Computed values

* MoHfN [P4/nmm], temperature: 1600: PET-MAD maximum minus minimum axial CTE (300–1600 K, uMLIP MD) 3.5 10⁻⁶/K
* AlZr4N2 [Cmcm], temperature: 1600: PET-MAD maximum minus minimum axial CTE (300–1600 K, uMLIP MD) 2.0 10⁻⁶/K
* W7Ta [Im-3m], temperature: 1600: PET-MAD maximum minus minimum axial CTE (300–1600 K, uMLIP MD) 0.0 10⁻⁶/K
* L12 Pt3Zr [Pm-3m], temperature: 1600: PET-MAD maximum minus minimum axial CTE (300–1600 K, uMLIP MD) 0.0 10⁻⁶/K